Calculated properties

According to HSE06+BSE, CaTiF<sub>6</sub> (Fm-3m) has a binding energy of the lowest direct exciton of 4.035 eV, an energy of the lowest bright exciton of 4.141 eV and a refractive index at 589 nm with excitons of 1.544. When SiO2 (quartz, P3121) is measured, the refractive index is 1.544 (at 589 nm, birefringent). When SiO2 (α-quartz, P3121) is measured, the exciton binding energy is 0.6 eV (single crystal, approximate, absorption edge minus first exciton peak). According to HSE06+BSE, SiO2 (P6322) has a binding energy of the lowest direct exciton of 1.323 eV and a refractive index at 589 nm with excitons of 1.503. Experimentally, CaO (Fm-3m) has a refractive index of 1.8396 (cubic, single crystal, at 589 nm, 298 K). According to HSE06+BSE, CaO has a binding energy of the lowest direct exciton of 0.480 eV, an energy of the lowest bright exciton of 5.208 eV and a refractive index at 589 nm with excitons of 2.018. At the HSE06+BSE level, C<sub>4</sub>H<sub>5</sub>IN<sub>2</sub>O (P-1) (biaxial ε<sub>∥</sub> = -1.5%, (010) plane) shows a binding energy of the lowest direct exciton of 1.752 eV, an energy of the lowest bright exciton of 3.919 eV and a refractive index at 589 nm with excitons of 1.882. According to HSE06+BSE, SrGeP2O8 (C2/m) has a binding energy of the lowest direct exciton of 1.228 eV, a reflectance at 589 nm of 7.468 % and a refractive index at 589 nm of 1.752. According to HSE06+BSE, C<sub>6</sub>H<sub>6</sub>Al<sub>2</sub>F<sub>2</sub>O<sub>4</sub> (P-1) has a binding energy of the lowest direct exciton of 1.651 eV, an energy of the lowest bright exciton of 2.955 eV and a refractive index at 589 nm with excitons of 1.783. At the G0W0+BSE level, BaSbAsO6 (P312) shows a binding energy of the lowest direct exciton of 0.873 eV and a refractive index at 589 nm with excitons of 1.857. At the HSE06+BSE level, TiGeO<sub>4</sub> (I-4) shows a binding energy of the lowest direct exciton of 2.226 eV, an energy of the lowest bright exciton of 4.376 eV and a refractive index at 589 nm with excitons of 1.735. At the HSE06+BSE level, Hf<sub>2</sub>SiGeO<sub>8</sub> (I-4m2) shows a binding energy of the lowest direct exciton of 0.666 eV, a reflectance at 589 nm of 10.62 % and a refractive index at 589 nm of 1.967. At the G0W0+BSE level, CH3F (P21/c) (at 2 GPa) shows a binding energy of the lowest direct exciton of 3.171 eV, an energy of the lowest bright exciton of 10.38 eV and a refractive index at 589 nm with excitons of 1.456. At the HSE06+BSE level, Si<sub>2</sub>CN<sub>4</sub> (Aea2) (biaxial ε<sub>∥</sub> = -4.5%, (010) plane) shows a binding energy of the lowest direct exciton of 1.141 eV and a refractive index at 589 nm with excitons of 1.891. At the G0W0+BSE level, CsPbGeO<sub>3</sub>F (P-6m2) shows a binding energy of the lowest direct exciton of 1.306 eV, an energy of the lowest bright exciton of 3.785 eV and a refractive index at 589 nm with excitons of 2.019.